{"formula": "GeSb2SeTe3", "sg": "Pm", "case": "P substituting for Se (3-fold site), 1 in 4", "xc": "r2SCAN+rVV10", "substitution energy [eV]": 1.16}
{"formula": "NiAs-type PtSn", "case": "Ir(Pt), 1 in every 16 substituted", "xc": "vdW-DF-cx", "remark": "doubtful: it includes the strain energy of another functional's geometry", "substitution energy [eV]": 0.67}
{"formula": "TaNbW2", "sg": "F-43m", "case": "Zr substituting for Nb, 1 in 8", "xc": "GGA-PBEsol", "substitution energy [eV]": 0.64}
{"formula": "ScCuZrSe4", "sg": "Imma", "case": "Sr(Sc), 1 in every 4 substituted", "xc": "r2SCAN+D3(BJ)-ATM", "substitution energy [eV]": 1.36}
{"formula": "tetragonal barium molybdate", "case": "W(Mo), 1 in every 4 substituted", "xc": "r2SCAN meta-GGA", "substitution energy [eV]": -0.68}
{"formula": "Mg2TiIr5B2", "sg": "P4/mbm", "case": "C(B), 1 in every 8 substituted", "xc": "r2SCAN+SOC", "remark": "doubtful: it includes the strain energy of another functional's geometry", "substitution energy [eV]": 2.33}
{"formula": "In4PAsSb2", "sg": "P-4m2", "case": "Ge(Sb), 1 in every 8 substituted", "xc": "r2SCAN meta-GGA", "substitution energy [eV]": 0.86}
{"formula": "LaPdSi", "sg": "P2_13", "case": "Y(La), 1 in every 8 substituted", "xc": "HSE06 hybrid DFT", "substitution energy [eV]": 0.12}
{"formula": "Pb3SnO6", "sg": "R-3", "case": "As(Sn), 1 in every 4 substituted", "xc": "r2SCAN meta-GGA", "remark": "doubtful", "substitution energy [eV]": 1.87}
{"formula": "Co3PtAl4", "sg": "P4/mmm", "case": "Zn(Al), 1 in every 16 substituted", "xc": "r2SCAN+SOC", "remark": "doubtful: it includes the strain energy of another functional's geometry", "substitution energy [eV]": 0.98}
{"formula": "Ta5AlSi2", "sg": "Fmmm", "case": "In(Al), 1 in every 4 substituted", "xc": "BLYP", "remark": "doubtful: it includes the strain energy of another functional's geometry", "substitution energy [eV]": 1.69}
{"formula": "In2Ti2O7", "sg": "C2/m", "case": "H(O) (2-fold site), 1 in every 21 substituted", "xc": "HSE06 hybrid DFT", "remark": "doubtful: it includes the strain energy of another functional's geometry", "substitution energy [eV]": 5.33}
{"formula": "PdCu5Zn6", "sg": "C2/m", "case": "Au(Zn) (next to 6 Cu, 2 Pd and 4 Zn), 1 in every 18 substituted", "xc": "DFT-LDA", "remark": "doubtful: it includes the strain energy of another functional's geometry", "substitution energy [eV]": 0.19}
{"formula": "TaSn2S4Se2", "sg": "P-3m1", "case": "Pb(Sn), 1 in every 8 substituted", "xc": "rVV10", "substitution energy [eV]": 1.19}
{"formula": "hafnium disulfide", "case": "As(S) in a sheet, 1 in every 24 substituted", "xc": "r2SCAN meta-GGA", "remark": "doubtful", "substitution energy [eV]": 3.22}
{"formula": "calcium metasilicate-walstromite", "case": "Bi(Ca) (site 1 of 3), 1 in every 6 substituted", "xc": "DFT-LDA", "remark": "doubtful: it includes the strain energy of another functional's geometry", "substitution energy [eV]": 7.23}